Computed values

Crystal & System & Functional & Remark & Result \\
\hline
diffusion of silicon along the Σ3 (112)[1$\bar{1}$0] symmetrical tilt grain boundary in face-centered cubic rhodium & - & RPBE & the same calculation in r2SCAN missed its lab check & migration barrier of the Si_Rh–V_Rh complex in the [1$\bar{1}$0] direction 0.81 eV; migration barrier of the Si_Rh–V_Rh complex in the [11$\bar{1}$] direction 0.85 eV; diffusion barrier of the Si interstitial or interstitialcy along [1$\bar{1}$0] 1.27 eV; diffusion barrier of the Si interstitial or interstitialcy along [11$\bar{1}$] 2.16 eV \\
interphase-boundary diffusion of Si along coincidence-matched Rh(111)/N-terminated WC-prototype TaN(0001) & coincidence-site match of 16:13 surface cells, θ = 13.9°, TaN strain 1.5%, 1.5% & r²SCAN & this method missed its lab check; an idealized interface & migration barrier of the Si_Rh–V_Rh complex in the [$\bar{1}$01] direction 1.70 eV; migration barrier of the Si_Rh–V_Rh complex in the [1$\bar{2}$1] direction 1.70 eV \\